Formula; System; Functional; Remark; Width of a shear stacking boundary according to the Frenkel-Kontorova model [nm]
bilayer In2S3 in the α-In2Se3 structure, fourfold sides facing inward, on the sliding path from AcBbA BcCaB to AcBbA CaAbC stacking; compressed along the stacking direction at 1 GPa, stacking written bottom first, anions in caps; optB86b-vdW; "the same calculation in r2SCAN+rVV10 missed its lab check; a layer's own planes slip at some shifts, so it may keep its form only by symmetry"; 2.87
a parallel bilayer of GaSe sliding from AbbA BccB to AbbA CaaC stacking; at -4% biaxial strain, sites lettered from the bottom, anions in capitals; optB86b-vdW; "the same calculation in r2SCAN+rVV10 missed its lab check; sensitive to the choice of valence shells"; 4.78
bilayer of MoSSe (Se-Mo-S from the bottom) on MoSSe (S-Mo-Se from the bottom) sliding from AbA BcB to AbA CaC stacking; biaxially strained by +2%, stacking written from the bottom layer up, anion sites capitalized; LDA; the same calculation in r2SCAN+rVV10 missed its lab check; 3.37
Al2Te3 bilayer of the α-In2Se3 type, fourfold faces on the outside, going from AbBcA BaCcB to AbBcA CbAaC stacking by sliding; stacking listed bottom to top, anions in uppercase; rev-vdW-DF2; "the same calculation in r2SCAN+rVV10 missed its lab check; sensitive to the choice of valence shells"; 3.80